Within GGA-PBEsol, a neutral hafnium antisite on the titanium site in Hf2 N5 Ti1 Zr2 in No. 160 (periodic cell with 40 atoms) is found to have an average DOS within approximately ±0.4 eV of the Fermi level of 0.318 states/eV per atom.
A neutral boron interstitial in B4 Mg1 Sc1 in No. 47 (periodic cell with 24 atoms) was studied in GGA-PBEsol, where its maximum host-atom displacement equals 0.742 Å.
Se1 Te3 Zn4 in No. 38 was studied in PET-OMAD-S (machine-learned potential), where its Debye temperature derived from elastic moduli equals 226.9 K.
Within PET-OMat-S (machine-learned potential), Fe4 Nb1 Ti1 in No. 186 is found to have a formation enthalpy of -0.22 eV atom⁻¹.
The (100) surface of La1 Mn1 Si1 in No. 129 (thickness t = 10.0 Å) was studied in GGA-PBEsol, where its average DOS within approximately ±0.2 eV of the Fermi level equals 0.809 states/eV per atom, its spin polarization near the Fermi level equals -16.94 % and its maximum local spin moment equals 2.047 μ_B.
Within GGA-PBEsol, a (001) slab of Ti (~12 Å thick, outermost Ti replaced by Fe) is found to have a work function φ of 4.20 eV.
Within MACE-MPA-0 (machine-learned potential), the neutral nitrogen vacancy (next to 2 In and 4 Sc) in In1 N4 Sc3 in No. 139 (32 atoms per supercell, pure elements as reference) is found to have an E_form of 1.98 eV.
In2AlSb3 in I-4m2 was studied in r²SCAN, where its a equals 4.546 Å and its unit-cell parameter c equals 19.27 Å.
Within GGA-PBEsol, the (001) surface of Ag1 Au2 Sn1 in No. 63 (thickness t = 7.4 Å) is found to have a work function φ of 4.70 eV.
Within GGA-PBEsol, the (11-20) surface of Cd1 Hg2 S3 in No. 156 (thickness t = 4.2 Å) is found to have a surface formation energy of 0.24 J m⁻².
Within RPBE, a neutral Mo interstitial in WMo3Te8 in Imm2 (24-atom cell) (remark: doubtful) is found to have a total spin moment per cell of 0.148 μ_B and a maximum local spin moment of 0.026 μ_B.
In2PAs in I-42d was studied in PBE+D3(BJ), where its orientationally averaged effective hole mass (harmonic average) equals 0.065 m_e.
Within GGA-PBEsol, a neutral Si vacancy (next to 1 Mo, 1 Nb, 5 Si and 3 W) in NbWMoSi6 in Fmm2 (27-atom cell, from the pure elements) is found to have an E_form of 3.29 eV.
Within LDA, a 2D sheet of Bi1 Mn1 Sb1 Te4 in No. 160 (2-layer) is found to have a maximum local spin moment of 4.563 μ_B.
The (11-20) surface of C1 Mo1 S1 Ti1 in No. 187 (thickness t = 8.0 Å) was studied in PET-OMat-S (machine-learned potential), where its surface formation energy equals 1.64 J m⁻².
The (100) surface of WHfO4 in Pmn21 (7.6 Å film) was studied in GGA-PBE, where its average distance from each atom to its closest neighbor equals 1.968 Å, its vertical distance between the film's topmost and bottommost nuclei equals 6.323 Å and its separation of the closest pair of atoms equals 1.873 Å.
Within LDA, the (100) surface of Al1 Ga2 Li3 O6 in No. 12 (thickness t = 8.6 Å) is found to have a theoretical minimum direct energy gap of 2.126 eV.
C substituting for N (next to 3 Al and 3 In) in ScInAl2N4 in R3m (1 in 16) was studied in GGA-PBE (remark: doubtful: the moment doesn't fit the electron count, so bands are partly filled on this k-mesh), where its total spin moment per cell equals 0.694 μ_B and its maximum local spin moment equals 0.156 μ_B.
Within GGA-PBE, a (110) slab of Ni1 W1 (~9 Å thick, outermost W replaced by Mn) is found to have a net magnetization of 0.72 μ_B/atom.
Ni substituting for Zr in cubic BaZrO3 in Pm-3m (1 in 7) was studied in LDA, where its substitutional energy equals 9.24 eV.
A neutral Cl vacancy (site 1 of 3) in Na6Cl5Br in C2/m (36-atom cell, from the pure elements) was studied in PBE+D4 (remark: doubtful: it includes the strain energy of another functional's geometry), where its E_form equals 4.81 eV.
Within GGA-PBE, the (100) surface of Br2 Cu1 O2 Sr2 in No. 139 (thickness t = 8.0 Å) is found to have an average DOS within approximately ±0.2 eV of the Fermi level of 0.375 states/eV per atom.
Within GGA-PBE, O3-NaCoO2 in R-3m is found to have an average volume per atom of 9.7 Å^3/atom.
Within GFN1-xTB (tight binding), the neutral silicon vacancy (site 3 of 4) in C2 Ge3 Si4 Sn1 in No. 8 (periodic cell with 30 atoms) is found to have an average DOS within approximately ±0.4 eV of the Fermi level of 0.267 states/eV per atom.